Computed values

crystal, system, method, remark, "reaction energy per molecule (from the uncoated surface and the gas, negative if favourable) [eV]"
bare (0001) surface of α-Al₂O₃, "ordered monolayer of the carboxylic acid C19H38O2 (R-COOH → RCOO* + H*, R = octadecyl, H* on a surface anion), coverage 2.56 molecules nm⁻², 1 per surface cell", r2SCAN+rVV10 on rev-vdW-DF2 geometries, "not checked against measurements; a surface atom has sunk, which raises the work function, and another form may be as low", -3.53